amorphous InGaZnO4 of low density (5.53 g/cm³), O atom (bonded to 1 In, 1 Ga and 2 Zn; 2.94 Å from the defect) at interstitial H (charge +1; as a hydroxyl; nearest metals Zn at 2.5 Å, Zn at 2.5 Å, In at 2.8 Å, Zn at 3.4 Å and In at 3.5 Å) by LAK on r²SCAN geometries (remark: such values missed their lab check; a learned potential made the glass) → quadrupole coupling C_Q of ¹⁷O -2.26 MHz